Q: What does r²SCAN give for GaN (P63mc) at a doping level of 1.2×10²¹ cm⁻³ (2.78% substitution of N by Te) (periodic neutral impurities, r2SCAN lattice of the undoped host, spin-orbit coupling neglected) (remark: not checked against measurements)?
A: The electron–dopant coupling strength (RMS matrix element × cell volume, Δk = 0.61 Å⁻¹, 1.21 eV from the CB edge) is 90 eV Å³.

Q: What does TASK on r²SCAN geometries give for 4H-SiC (space group P6₃mc) in which P replaces 6.25% of the Si atoms (3.0×10²¹ cm⁻³) (periodic neutral impurity centers of 3m symmetry, pseudo-cubic site with a first shell of 4 C, pristine r2SCAN lattice vectors, non-SOC calculation) (remark: not checked against measurements; another form is close in energy, and other methods may prefer it)?
A: The electron–dopant coupling strength (RMS matrix element × cell volume, Δk = 1.18 Å⁻¹, 0.00 eV from the CB edge) is 21 eV Å³.

Q: What does r²SCAN give for GaN (P63mc) at a doping level of 1.2×10²¹ cm⁻³ (2.78% substitution of Ga by Ge) (periodic neutral impurities, r2SCAN lattice of the undoped host, spin-orbit coupling neglected) (remark: not checked against measurements)?
A: The electron–dopant coupling strength (RMS matrix element × cell volume, Δk = 0.61 Å⁻¹, 1.21 eV from the CB edge) is 70 eV Å³.

Task: estimate the HSE06 on r²SCAN geometries result for SiGe (F-43m) with Bi on 3.12% of the Si sites (7.3×10²⁰ cm⁻³) (ordered alloy, periodic array of neutral dopants, at the undoped r2SCAN lattice, no spin-orbit coupling) (remark: not checked against measurements).
Answer: electron–dopant coupling strength (RMS matrix element × cell volume, Δk = 0.57 Å⁻¹, 0.04 eV from the CB edge) 48 eV Å³

Q: What does HSE06 on r²SCAN geometries give for 3C-SiC (F-43m) with As on 3.7% of the C sites (1.8×10²¹ cm⁻³) (periodic array of neutral dopants, at the undoped r2SCAN lattice, no spin-orbit coupling) (remark: not checked against measurements)?
A: The electron–dopant coupling strength (RMS matrix element × cell volume, Δk = 0.96 Å⁻¹, 0.89 eV from the CB edge) is 74 eV Å³.

Q: What does r²SCAN give for Te-doped InAs (F-43m, 6.25% of As sites substituted, 1.1×10²¹ cm⁻³) (periodic impurity array (q = 0), undoped r2SCAN+rVV10 latt. params., w/o SOC) (remark: not checked against measurements)?
A: The electron–dopant coupling strength (RMS matrix element × cell volume, Δk = 1.03 Å⁻¹, 1.19 eV from the CB edge) is 17 eV Å³.

Q: What does r²SCAN give for Y-doped InAs (F-43m, 6.25% of In sites substituted, 1.1×10²¹ cm⁻³) (periodic impurity array (q = 0), undoped r2SCAN+rVV10 latt. params., w/o SOC) (remark: not checked against measurements)?
A: The electron–dopant coupling strength (RMS matrix element × cell volume, Δk = 1.03 Å⁻¹, 1.19 eV from the CB edge) is 99 eV Å³.

Task: estimate the r²SCAN result for InGaZnO4 (R3m) with Al on 4% of the Ga sites (4.9×10²⁰ cm⁻³) (crystal with Ga and Zn in separate layers, periodic array of neutral dopants, at the undoped r2SCAN lattice, no spin-orbit coupling) (remark: not checked against measurements).
Answer: electron–dopant coupling strength (RMS matrix element × cell volume, Δk = 0.50 Å⁻¹, 0.80 eV from the CB edge) 34 eV Å³

Q: What does HSE06 on r²SCAN geometries give for R3m InGaZnO₄ with 25% of the Ga atoms replaced by Ge (3.1×10²¹ cm⁻³) (host crystal with unmixed Ga and Zn layers at its undoped r2SCAN lattice constants, regularly spaced neutral dopants, without spin-orbit effects) (remark: not checked against measurements)?
A: The electron–dopant coupling strength (RMS matrix element × cell volume, Δk = 1.12 Å⁻¹, 2.69 eV from the CB edge) is 65 eV Å³.

Task: estimate the r²SCAN result for SnO2 (P42/mnm) with Br on 2.08% of the O sites (1.1×10²¹ cm⁻³) (periodic array of neutral dopants, at the undoped r2SCAN lattice, site symmetry m, no spin-orbit coupling) (remark: not checked against measurements; another form is close in energy, and other methods may prefer it).
Answer: electron–dopant coupling strength (RMS matrix element × cell volume, Δk = 0.65 Å⁻¹, 1.50 eV from the CB edge) 62 eV Å³

Task: estimate the r²SCAN result for InGaZnO4 (R3m) with Ge on 11.1% of the Zn sites (1.4×10²¹ cm⁻³) (crystal with Ga and Zn in separate layers, periodic array of neutral dopants, at the undoped r2SCAN lattice, no spin-orbit coupling) (remark: not checked against measurements).
Answer: electron–dopant coupling strength (RMS matrix element × cell volume, Δk = 0.73 Å⁻¹, 1.51 eV from the CB edge) 62 eV Å³

Q: What does LAK on r²SCAN geometries give for the P42/mnm phase of SnO₂ containing 1.1×10²¹ tungsten atoms per cm³ in place of 4.17% of its tin atoms (periodic neutral impurities, r2SCAN lattice of the undoped host, spin-orbit coupling neglected) (remark: not checked against measurements; dopant states pin the Fermi level, so the carrier count is an estimate)?
A: The electron–dopant coupling strength (RMS matrix element × cell volume, Δk = 0.65 Å⁻¹, 1.50 eV from the CB edge) is 53 eV Å³.

Q: What does HSE06 on r²SCAN geometries give for β-Ga2O3 (C2/m) with Se on 2.78% of the O sites (1.6×10²¹ cm⁻³) (periodic array of neutral dopants, site beside 3 Ga (1 of them tetrahedral), at the undoped r2SCAN lattice, no spin-orbit coupling) (remark: not checked against measurements)?
A: The electron–dopant coupling strength (RMS matrix element × cell volume, Δk = 0.67 Å⁻¹, 1.21 eV from the CB edge) is 24 eV Å³.

Task: estimate the TASK on r²SCAN geometries result for β-Ga2O3 (C2/m) with In on 2.5% of the Ga sites (9.5×10²⁰ cm⁻³) (periodic array of neutral dopants, site beside 6 O, at the undoped r2SCAN lattice, no spin-orbit coupling) (remark: not checked against measurements).
Answer: electron–dopant coupling strength (RMS matrix element × cell volume, Δk = 0.67 Å⁻¹, 1.19 eV from the CB edge) 15 eV Å³

Task: estimate the r²SCAN result for β-Ga2O3 (C2/m) with La on 8.33% of the Ga sites (3.2×10²¹ cm⁻³) (periodic array of neutral dopants, site beside 6 O, at the undoped r2SCAN lattice, no spin-orbit coupling) (remark: not checked against measurements).
Answer: electron–dopant coupling strength (RMS matrix element × cell volume, Δk = 0.87 Å⁻¹, 1.74 eV from the CB edge) 36 eV Å³

Task: estimate the LAK on r²SCAN geometries result for N-doped GaAs (F-43m, 6.25% of As sites substituted, 1.4×10²¹ cm⁻³) (periodic neutral impurities, r2SCAN lattice of the undoped host, spin-orbit coupling neglected) (remark: not checked against measurements).
Answer: electron–dopant coupling strength (RMS matrix element × cell volume, Δk = 1.11 Å⁻¹, 0.41 eV from the CB edge) 120 eV Å³

Task: estimate the HSE06 on r²SCAN geometries result for diamond-cubic Si (Fd-3m) with 3.12% of its atoms replaced by Sb (1.5×10²¹ cm⁻³) (periodic neutral impurities, r2SCAN lattice of the undoped host, spin-orbit coupling neglected) (remark: not checked against measurements).
Answer: electron–dopant coupling strength (RMS matrix element × cell volume, Δk = 1.15 Å⁻¹, 0.13 eV from the CB edge) 37 eV Å³

Task: estimate the LAK on r²SCAN geometries result for SiGe (F-43m) with Sn replacing 1.56% of the Si atoms (3.7×10²⁰ cm⁻³) (ordered alloy, periodically repeated neutral dopants, lattice constants fixed at the undoped r2SCAN values, no SOC) (remark: not checked against measurements).
Answer: electron–dopant coupling strength (RMS matrix element × cell volume, Δk = 0.57 Å⁻¹, 0.04 eV from the CB edge) 21 eV Å³

Task: estimate the LAK on r²SCAN geometries result for SiGe (F-43m) with C replacing 3.7% of the Ge atoms (8.7×10²⁰ cm⁻³) (ordered alloy, periodically repeated neutral dopants, lattice constants fixed at the undoped r2SCAN values, no SOC) (remark: not checked against measurements).
Answer: electron–dopant coupling strength (RMS matrix element × cell volume, Δk = 1.07 Å⁻¹, 0.12 eV from the CB edge) 44 eV Å³

Task: estimate the r²SCAN result for ZnO (P63mc) with H on 6.25% of the O sites (2.6×10²¹ cm⁻³) (periodic array of neutral dopants, at the undoped r2SCAN lattice, site symmetry 3m, no spin-orbit coupling) (remark: not checked against measurements; another form is close in energy, and other methods may prefer it).
Answer: electron–dopant coupling strength (RMS matrix element × cell volume, Δk = 0.60 Å⁻¹, 1.05 eV from the CB edge) 160 eV Å³

Q: What does HSE06 on r²SCAN geometries give for β-phase Ga₂O₃ (C2/m) at a doping level of 3.2×10²¹ cm⁻³ (Br substituting for 5.56% of the O atoms) (periodic array of neutral dopants, site beside 3 Ga (1 of them tetrahedral), at the undoped r2SCAN lattice, no spin-orbit coupling) (remark: not checked against measurements; forms that distort the whole host were lower)?
A: The electron–dopant coupling strength (RMS matrix element × cell volume, Δk = 0.87 Å⁻¹, 1.74 eV from the CB edge) is 60 eV Å³.

Q: What does TASK on r²SCAN geometries give for ZnO (P63mc) at a doping level of 2.6×10²¹ cm⁻³ (6.25% substitution of O by F) (periodic neutral impurities, r2SCAN lattice of the undoped host, spin-orbit coupling neglected) (remark: not checked against measurements)?
A: The electron–dopant coupling strength (RMS matrix element × cell volume, Δk = 0.60 Å⁻¹, 1.05 eV from the CB edge) is 40 eV Å³.

Task: estimate the LAK on r²SCAN+rVV10 geometries result for 2H-MoTe₂ (P63/mmc) substitutionally doped with rhenium to 5.4×10²⁰ cm⁻³ (4.17% of the molybdenum sites) (bulk layered crystal, periodic array of neutral dopants, at the undoped r2SCAN+rVV10 lattice, site symmetry mm2, no spin-orbit coupling) (remark: not checked against measurements; another form is close in energy, and other methods may prefer it).
Answer: electron–dopant coupling strength (RMS matrix element × cell volume, Δk = 0.59 Å⁻¹, 0.02 eV from the CB edge) 42 eV Å³

Q: What does HSE06 on r²SCAN geometries give for Al-doped InAs (F-43m, 6.25% of In sites substituted, 1.1×10²¹ cm⁻³) (periodic impurity array (q = 0), undoped r2SCAN+rVV10 latt. params., w/o SOC) (remark: not checked against measurements)?
A: The electron–dopant coupling strength (RMS matrix element × cell volume, Δk = 1.03 Å⁻¹, 1.19 eV from the CB edge) is 13 eV Å³.